{"formula": "Y₂IrGa₃", "sg": "P6₃/mmc, No. 194", "case": "(101̄0) face, 14.1 Å film", "xc": "r2SCAN meta-GGA", "specific surface energy [J/m^2]": 1.2}
{"formula": "Rh₃Cu₇", "sg": "C2/m, No. 12", "case": "(110) face, 7.0 Å film", "xc": "HISS", "remark": "doubtful: it includes the strain energy of another functional's geometry", "specific surface energy [J/m^2]": 1.8}
{"formula": "Cd₂ZnSe₃", "sg": "Cmc2₁, No. 36", "case": "(110) face, 4.1 Å film", "xc": "GAM", "remark": "doubtful: it includes the strain energy of another functional's geometry", "specific surface energy [J/m^2]": 0.2}
{"formula": "ScCo4Sb2", "sg": "P42/mnm", "case": "(100) surface, 7.3 Å film", "xc": "MACE-MPA-0 (machine-learned potential)", "specific surface energy [J/m^2]": 1.2}